Calculated properties

At the r2SCAN+rVV10 level, the band of the symmetric C-H stretch of CH2 bonded to C and N (one mode per cell) at the reacting site after the step O-H* + (O)2Hf(NEtMe)2* → (O)3Hf(NEtMe)* + HNEtMe (earlier: Hf(NEtMe)4 binds at O-H and loses NEtMe as HNEtMe, then the grafted group loses NEtMe as HNEtMe to another O-H) on amorphous SiO2 with 4.1 OH per nm² (1.5 nm² cell) (remark: one small patch, and a learned potential made the glass; the product may have lower forms) shows an average interatomic distance in the bonds that stretch of 1.100 angstrom and a Cartesian harmonic force constant k coupling the two atoms along their bond of 27.8 eV/Å². According to DFT-PBEsol, the band of the C-C stretch of CH bonded to two C and Pt (mixed with the bend of CH bonded to two C and Pt; the 2nd highest in wavenumber of 3 such; 2 modes per cell) at the reacting site after the step Pt(MeCp)Me3 → Pt(MeCp)Me2* + Me* on Ru(0001) + 1/4 ML O (hcp hollows, 2×2) (1.0 nm² surface cell) (remark: the product may have lower forms) has an average interatomic distance in the bonds that stretch of 1.429 angstrom. According to DFT-PBEsol, the band of the symmetric Ge-Si stretch of SiH2 bonded to two Ge (one mode per cell) at the reacting site before the step SiH2* → Si* + H2(g) (bridging the two atoms of one dimer (Ge and Ge)) on Si(001)-2×1 surface with an Ge top layer, H-covered apart from the reacting site (2.4 nm² surface cell) has an average interatomic distance in the bonds that stretch of 2.347 angstrom. According to r2SCAN+rVV10, the band of the antisymmetric N-H stretch of hydrogen-bonded NH2 bonded to Hf and Si (one mode per cell) at the reacting site after the step N-HfCl3* + N2H4 → N-HfCl2(NHNH2)* + HCl (earlier: HfCl4 binds at N-H and loses Cl as HCl) on β-Si3N4(0001) with NH2 and NH coverages of 6.0 and 6.0 nm⁻² (1.5 nm² surface cell) (remark: the product may have lower forms) has an average interatomic distance in the bonds that stretch of 1.017 angstrom and a Cartesian harmonic force constant k coupling the two atoms along their bond of 39.6 eV/Å². At the DFT-PBEsol level, the band of the O-H stretch of hydrogen-bonded OH bonded to two Hf (the higher in wavenumber of 2 such; one mode per cell) at the reacting site before the step O-H* + O-MoO2Cl* → (O)2MoO2* + HCl (earlier: MoO2Cl2 binds at O-H and loses Cl as HCl) on OH-covered monoclinic HfO2(-111) (2.3 terminal OH nm⁻², 2.3 bridging OH nm⁻²) (1.3 nm² surface cell) (remark: other bonds also changed, which the equation doesn't show) shows an average interatomic distance in the bonds that stretch of 0.983 angstrom.